Calculated properties

compound	symmetry	case	functional	result
ZrTiW2N4	I-4m2	-	SCAN	electronic DOS in a window of about ±0.2 eV centered on the Fermi energy 0.525 states/eV per atom
TiMo3	Cmmm	-	LDA	electronic DOS in a window of about ±0.2 eV centered on the Fermi energy 0.861 states/eV per atom; average Fermi velocity 4.688 10⁵ m/s
NiCu2Al3	P4/mmm	-	LDA	electronic DOS in a window of about ±0.2 eV centered on the Fermi energy 0.205 states/eV per atom
NiB	Cmcm	+3% biaxial strain in (001), no Poisson relaxation	rev-vdW-DF2	electronic DOS in a window of about ±0.2 eV centered on the Fermi energy 0.330 states/eV per atom; average Fermi velocity 4.147 10⁵ m/s; strain energy 24.91 meV atom⁻¹; average of the two in-plane principal stresses (tension taken as positive) 15.65 GPa